Calculated properties

crystal, space group, theory, average volume per atom [Å3/atom]
KAg₂NbS₄, I4̄2m, HSEsol, 24.6
Ni₂Be₂As, P3̄m1, PBE, 11.4